Task: estimate the PBE result for In3ScO6 in R3 (under +4.5% shear between [1-100] and [11-20]).
Answer: computed Eg^dir 2.123 eV

Task: estimate the PBEsol result for MgCdSn2O6 in R3 (uniaxial strain ∥ [0001]: +4.5%, transverse dimensions constant).
Answer: effective mass of electrons 0.21 m0